LiN [Immm] was studied in GGA-PBEsol, where its maximum-to-minimum directional resistivity ratio equals 5.51, its phonon contribution to the resistivity at room temperature along the best-conducting axis equals 10.05 micro-ohm cm, its 300 K nanowire resistivity for a square cross section 8 nm on a side equals 15.0 micro-ohm cm, its τ_Drude(300 K) equals 15.6 fs, its PBEsol plasma energy equals 3.81 eV and its electron-phonon resistivity at 77 K in the Ziman approximation equals 1.43 micro-ohm cm.
MgAg [I4_1/amd] was studied in r²SCAN, where its magnetic moment per atom equals 0.00 Bohr magnetons per atom.